Q: What does Slack's formula on r²SCAN's elastic constants give for KTl3Zn2B4O10 (space group No. 2)?
A: The κL (Slack, 300 K) is 0.1 W/(m K).